When the reaction MoCl5 → MoCl4* + Cl* at a full inhibitor layer of phenol (bound by phenol → C6H5O* + ½ H2; 5.6 per nm²) on pristine TiN(100) (at a gas pressure of 10 Pa, in a 1.78 nm² simulation cell) is calculated with transition-state theory on r2SCAN+rVV10 (remark: not checked against measurements; from a constrained structure, not a true saddle; its electronic state is in doubt; the adsorbed precursor is ionized, so this holds only at about one per cell; the top may be a constrained point on the way into the layer; with estimated vibrations), the Arrhenius activation energy for reaction from the adsorbed state (400 °C) is 4.77 eV, the log10 of the pre-exponential factor for the reaction from the adsorbed state in s⁻¹ at 400 °C is 10.8 and the log10 of the first-order rate constant for reaction of the adsorbed species, in s⁻¹, at 400 °C is -24.9. When the reaction O-[C10H23Si]* + HfCl4 → O-HfCl3* + [C10H23Si]Cl at a full inhibitor layer of (dimethylamino)dimethyl(octyl)silane (bound by SiMe2(nOct)(NMe2) + H* → SiC10H23* + C2H7N; 2.8 per nm²) on amorphous SiO2 with 4.1 OH per nm² (1.45 nm² cell, gas at 10 Pa) is calculated with transition-state theory on ωB97M-V//r2SCAN+rVV10 (remark: not checked against measurements; an unconfirmed saddle; one patch of a glass that a learned potential made; the slab has a lower form; with estimated vibrations), the log10(r<sub>net</sub> / s⁻¹) per site at 150 °C, competing reactions neglected is -15.6, the log10(r<sub>net</sub> / s⁻¹) per site at 250 °C, competing reactions neglected is -12.9 and the log10(r<sub>net</sub> / s⁻¹) per site at 350 °C, competing reactions neglected is -10.9. When the reaction Hf(NMe2)4 → C8H23HfN4* + H* (by C-H scission; Hf(NMe2)4 = tetrakis(dimethylamido)hafnium) on clean (10-10) facet of Ru (slab cell with a surface area of 0.92 nm²) is calculated with optB88-vdW//r2SCAN+rVV10 (remark: not checked against measurements; its electronic state is in doubt; r2SCAN+rVV10's magnetism here may be an artefact), the energy change of reaction from isolated reactants to adsorbed products is -4.52 eV. When the reaction [C6H5FN]* + MoCl5 → Cl* + [C6H5FN]MoCl4 at a full inhibitor layer of FC6H4NH2 (bound by FC6H4NH2 + OH* → C6H5NF* + H2O; 3.6 per nm²), less one molecule per cell, on amorphous Al2O3 with 7.2 OH per nm² (1.11 nm² cell, gas at 10 Pa) is calculated with transition-state theory on rev-vdW-DF2//r2SCAN+rVV10 (remark: not checked against measurements; from a constrained structure, not a true saddle; one patch of a glass that a learned potential made; the products lie above the transition state; the separated products may be too high; the slab has a lower form; with estimated vibrations), the log10(r<sub>net</sub> / s⁻¹) per site at 250 °C, competing reactions neglected is -3.7, the log10(r<sub>net</sub> / s⁻¹) per site at 400 °C, competing reactions neglected is -3.3 and the log10(r<sub>net</sub> / s⁻¹) per site at 550 °C, competing reactions neglected is -3.1. When the reaction [C6H6N]* + HfCl4 → Cl* + [C6H6N]HfCl3 at a full inhibitor layer of aniline (bound by aniline + NH2* → C6H6N* + NH3; 3.8 per nm²) on aminated monoclinic HfO<sub>2</sub>(001) surface with 3.8 NH<sub>2</sub> and 3.8 OH groups per nm² (all in bridging sites) (at a gas pressure of 10 Pa, in a 1.06 nm² simulation cell) is calculated with transition-state theory on HSE06-D3(BJ)//r2SCAN+rVV10 (remark: not checked against measurements; in the adsorbed product the ligand only bridges to the surface; the slab has a lower form; with estimated vibrations), the Arrhenius activation energy of the gaseous product's desorption step, 250 °C is 1.67 eV and the log10(k<sub>des</sub>/s⁻¹) of the gaseous product at 250 °C is 3.1. When tetrakis(dimethylamido)hafnium adsorbed on a full inhibitor layer of bis(dimethylamino)dimethylsilane (bound by SiMe2(NMe2)2 + H* → SiC4H12N* + C2H7N; 2.0 per nm²) on a-MoO<sub>3</sub> surface (4.1 OH nm⁻²) representing the native oxide of molybdenum (slab cell with a surface area of 1.46 nm²) is calculated with transition-state theory on r2SCAN+rVV10 (remark: not checked against measurements; one patch of a glass that a learned potential made; with estimated vibrations), the molecular desorption activation energy from the local Arrhenius slope at 250 °C is 1.14 eV, the log10 of the frequency factor for molecular desorption in s⁻¹ at 250 °C is 20.4, the log10 k<sub>des</sub> (k<sub>des</sub> in s⁻¹) for desorption of the intact molecule at 150 °C is 6.8, the log10 k<sub>des</sub> (k<sub>des</sub> in s⁻¹) for desorption of the intact molecule at 250 °C is 9.4 and the log10 k<sub>des</sub> (k<sub>des</sub> in s⁻¹) for desorption of the intact molecule at 350 °C is 11.2. We ran rev-vdW-DF2//r2SCAN+rVV10 on the reaction Ru(acac)2(CO)2 → C12H13O6Ru* + H* (by C-H scission; Ru(acac)2(CO)2 = bis(acetylacetonato)dicarbonylruthenium) on clean (111) facet of Cu (slab cell with a surface area of 1.48 nm²) (remark: r2SCAN+rVV10 missed its lab check on barriers; the adsorbed molecule has a nearly broken bond) and found that its activation barrier from the adsorbed state is 1.61 eV. We ran transition-state theory on optB88-vdW//r2SCAN+rVV10 on the reaction [C6H5N]H* + HfCp(OMe)3 → [C6H5N]Hf(C5H5)(OMe)2* + MeOH (HfCp(OMe)3 = (cyclopentadienyl)trimethoxohafnium) at a full inhibitor layer of aniline (bound by aniline → C6H6N* + ½ H2; 2.7 per nm²) on clean (110) facet of W (at a gas pressure of 10 Pa, in a 1.48 nm² simulation cell) (remark: not checked against measurements; with estimated vibrations) and found that its log10(r<sub>net</sub> / s⁻¹) per site at 150 °C, competing reactions neglected is -6.3, its log10(r<sub>net</sub> / s⁻¹) per site at 250 °C, competing reactions neglected is -6.5 and its log10(r<sub>net</sub> / s⁻¹) per site at 350 °C, competing reactions neglected is -6.6. We ran r2SCAN+rVV10 on the reaction Ta(NtBu)(NMe2)3 → Ta(NtBu)(NMe2)2* + NMe2* (Ta(NtBu)(NMe2)3 = (tert-butylimido)tris(dimethylamido)tantalum) at a full inhibitor layer of (dimethylamino)trimethylsilane (bound by SiMe3(NMe2) → SiC5H14N* + ½ H2; 2.0 per nm²), less one molecule per cell, on clean (110) facet of Mo (slab cell with a surface area of 1.54 nm²) and found that its Bader charge of the reacting Mo atom at the transition state is 0.30 e, its Bader charge of the reacting Ta atom at the transition state is 2.07 e and its Bader charge of the reacting N atom at the transition state is -1.17 e. We ran transition-state theory on r2SCAN+rVV10 on the reaction Mo(CO)6 → Mo(CO)5* + CO on Si(110), with one H on each top Si atom (1.25 nm² cell, gas at 10 Pa) (remark: this method missed its lab check on sticking probabilities) and found that its Arrhenius activation energy for reaction from the adsorbed state (250 °C) is 1.50 eV, its log10 of the pre-exponential factor for the reaction from the adsorbed state in s⁻¹ at 250 °C is 13.2, its log10 of the first-order rate constant for reaction of the adsorbed species, in s⁻¹, at 250 °C is -1.3, its log10 of the reverse rate constant in s⁻¹ at 250 °C is 5.2 and its log10 of the reaction probability at 250 °C is -15.6. We ran transition-state theory on r2SCAN+rVV10 on the reaction Mo(MeCp)(CO)2(NO) → Mo(CO)2(NO)* + MeCp* (Mo(MeCp)(CO)2(NO) = dicarbonyl(methylcyclopentadienyl)(nitrosyl)molybdenum) on amorphous WO<sub>3</sub> with an OH density of 4.1 nm⁻², as a model of native W oxide (at a gas pressure of 10 Pa, in a 1.46 nm² simulation cell) (remark: this method missed its lab check on sticking probabilities; from a constrained structure, not a true saddle; one patch of a glass that a learned potential made; with estimated vibrations) and found that its log10 of the pre-exponential factor for the reaction from the adsorbed state in s⁻¹ at 250 °C is 12.6 and its log10 of the first-order rate constant for reaction of the adsorbed species, in s⁻¹, at 250 °C is -0.4. We ran transition-state theory on optB88-vdW//r2SCAN+rVV10 on the reaction Ru(dmbd)(CO)3 → Ru(dmbd)(CO)2* + CO* (Ru(dmbd)(CO)3 = tricarbonyl(2,3-dimethylbutadiene)ruthenium) on pristine NiAl(110) (at a gas pressure of 10 Pa, in a 0.92 nm² simulation cell) (remark: r2SCAN+rVV10 missed its lab check on sticking probabilities; a higher saddle may lie on the way; the adsorbed molecule has a nearly broken bond) and found that its Arrhenius activation energy for reaction from the adsorbed state (250 °C) is 0.01 eV, its log10 of the first-order rate constant for reaction of the adsorbed species, in s⁻¹, at 250 °C is 12.4 and its log10 of the site-normalized forward reaction rate in s⁻¹ at 250 °C, treating the reaction as irreversible is 4.1.